DFT results

Task: estimate the RPBE on rescaled r2SCAN geometries result for a free-standing 0.82 nm thick (111) film of CoSi2 in Fm-3m (8 atomic layers, both faces Si-terminated and cut 1.53 Å above the next Si layer) (remark: not checked against measurements).
Answer: per-atom excess energy E_exc vs. bulk (0 K, extra atoms vs. diamond Si) 0.321 eV/atom and surface energy per nominal area at 0 K (excess atoms referenced to diamond-cubic Si) 1.64 J/m^2

Task: estimate the LAK on r2SCAN geometries result for an O atom (bonded to 3 In and 1 Ga; 2.52 Å from the defect) at interstitial H (charge -1; as H on metal; nearest metals Zn at 1.8 Å, In at 1.8 Å, In at 2.8 Å, Ga at 2.9 Å and In at 3.0 Å) in amorphous mixed oxide of indium, gallium and zinc in the atomic proportions 4:1:1 (remark: such values missed their lab check; a learned potential made the glass; usually not the lowest form at this charge).
Answer: electric quadrupole coupling constant C_Q of the O-17 nucleus -1.56 MHz

Q: What does ωB97M-V/SMD//B3LYP-D4 give for the third transition state for Ga–As bond cleavage in GaCl2(H2O)-AsH2 (GaAs cluster model) by HBr in water (3 further explicit waters, etchant at 1 mol/L, its parts already together, a path on which the metal first binds the new group; at this point: Ga-As breaks)?
A: The WBI of the Ga–As bond to the leaving group is 0.34, the intrinsic atomic orbital (IAO) charge on the Ga center is 0.73 e and the partial charge on the leaving arsenic from intrinsic atomic orbital analysis is 0.24 e.

Q: What does ωB97M-V//ωB97X-D3(BJ) give for the gas-phase dissociation AlH(OiPr)⁺ → Al(OiPr) + H⁺ (remark: not checked against measurements)?
A: The ΔE of dissociation at 0 K is 8.18 eV.

Q: What does r2SCAN+rVV10 give for the reaction Hf(NMe2)4 → C8H23HfN4* + H* (by C-H scission; Hf(NMe2)4 = tetrakis(dimethylamido)hafnium) at a full inhibitor layer of acetylacetone (enol) (bound by Hacac → C5H7O2* + ½ H2; 2.4 per nm²), less one molecule per cell, on clean Pt(111) (1.67 nm² periodic slab model) (remark: not checked against measurements)?
A: The ETS − E(separated reactants) is -0.91 eV, the activation barrier from the adsorbed state is 0.43 eV, the shift of the transition-state energy by the inhibitor, inhibited less uninhibited surface, each at its best site is 2.62 eV and the energy of the adsorbed products relative to the separated reactants is -1.64 eV.

Q: What does r2SCAN+rVV10 give for a freestanding ZrO2 membrane with (101) faces and 5 cation layers, derived from the tetragonal P42/nmc polymorph (3.6 × 3.6 × 5.2 Å cell setting, each surface with 1 × (2 N in place of 3 O) per 45 Å² cell) (remark: not checked against measurements; it may have no barrier to the lower form; only metastable)?
A: The mean bond length of N bound to 4 cations (inside the film) is 2.17 Å and the mean Bader charge of N bound to 4 cations (inside the film) is -1.69 e.

Task: estimate the r2SCAN+rVV10//rev-vdW-DF2 result for the reaction Co(iPr-dad)2(g) → Co(s) + 10/3 CH3CHCH2(g) + 4 HCN(g) + 2 CH4(g) (iPr-dad: 1,4-diisopropyl-1,4-diazabutadiene) (remark: this method missed its lab check, putting depositions too far uphill).
Answer: reaction energy without zero-point or thermal corrections 7.05 eV, Gibbs free energy change at 200 °C for gaseous reactants and products each at 1 bar -0.40 eV, Gibbs free energy change at 300 °C for gaseous reactants and products each at 1 bar -1.79 eV and Gibbs free energy change at 400 °C for gaseous reactants and products each at 1 bar -3.17 eV

Q: What does HSE06 ΔSCF give for an O atom (bonded to 2 Si at 1.61 to 1.64 Å with an angle of 131°; 3.3 Å from the defect's centre; 1.6 Å into the Si from the interface) at a Si dangling bond (backed by three Si, a model of the Pb1 centre) (charge +1; 1.4 Å into the Si from the interface) in a stack of Si(001) with an overlayer of SiO2 (model 3) (remark: atoms' shifts narrowly missed their lab check; one small model of the interface; includes this model's interface dipole)?
A: The EB − ⟨EB⟩ for O 1s (average taken inside the amorphous SiO2 without the defect) is -1.12 eV.

Task: estimate the hybrid DFT (HSE06) result for interstitial H in amorphous In-Ga-Zn oxide (In:Ga:Zn = 1:4:1) (174-atom sample no. 5, Fermi level at the conduction band minimum, against ½H2) (remark: a learned potential made the glass; the activation energy is too high, to judge by measurements).
Answer: E_f + Em (lowest formation energy, long-range migration barrier), q = +1 0.63 eV

Task: estimate the r2SCAN+rVV10 result for anatase TiO2 with 1 Ga for Ti and 1 Cl for O in 8 formula units (lowest arrangement found, stress-free) (remark: this method missed its lab check; these methods wrongly put other TiO2 phases below rutile).
Answer: total energy referenced to the rutile polymorph 59.2 meV per formula unit

Q: What does PBEsol on r2SCAN geometries give for Mg replacing Mo at the peak of the γ-surface path for a 1/2[11-1] displacement on (112) in Mo in Im-3m, #229 (remark: not checked against measurements)?
A: The ΔE_seg (site adjacent to the fault plane, nearest position, negative = segregation favored) is -0.371 eV.

Q: What does TASK give for substitutional iron (Fe_Ga) near the interface in an amorphous Al2O3-on-InGaZnO4 stack, both layers amorphous (within non-crystalline InGaZnO4, 2.3 Å from interface no. 1) (remark: one site in one model; shallow levels aren't counted)?
A: The stable charge state at the a-InGaZnO4 VBM is 1 e and the most stable charge state when EF lies at the CBM of a-InGaZnO4 is 0.00 e.

Q: What does DFT (r2SCAN) give for a recoiling Ge atom in SiGe in F-43m (bonded to 4 Si, 144-atom cell at 0 K, kicked along [-0.2 -1 -0.57], 29° from pointing at a bonded neighbour, on a line that passes 1.2 Å from the Si atom 2.1 Å ahead, one trajectory after a recoil of 22.6 eV) (remark: not checked against measurements)?
A: The excess potential energy ΔE_pot over the pristine lattice at the trajectory's highest-energy snapshot is 19.99 eV.

Task: estimate the r2SCAN+rVV10 result for the reaction Si-O + HF → Si-F + H-O of one molecule with one Si-O bond in non-crystalline SiO2 with 1 mol of OH per 6 mol of Si (simulation cell Si36O75H6) (no molecule present yet, one scissile bond of 1.64 Å chosen for a low-energy TS, Si to be attacked linked to 4 O, leaving-group O linked to 2 Si at 120° to that bond) (remark: the glass is a bond-switching model).
Answer: q_Bader(attacked Si) 3.26 e and Bader charge of the leaving oxygen -1.63 e

Task: estimate the DFT (r2SCAN) result for Ta in Im-3m, #229 (tensile axis ∥ [111], all other σij = 0) (remark: the structure may change to another form before the highest stress; past the first instability in r2SCAN).
Answer: transverse strain ε_[1-10] under an applied tensile strain of 37.5% -8.7 %, transverse strain ε_[1-10] under an applied tensile strain of 40% -9.2 % and transverse strain ε_[1-10] under an applied tensile strain of 42.5% -9.8 %

Task: estimate the DFT (r2SCAN) result for an unsupported nanowire of diameter 0.61 nm with its axis along [110], made of Al3Ti in I4/mmm, #139 (D022 structure, 10 atoms per repeat, as Al7Ti3) (remark: this method missed its lab check on elements' work functions; magnetic here, unlike the bulk, perhaps spuriously).
Answer: WF 4.01 eV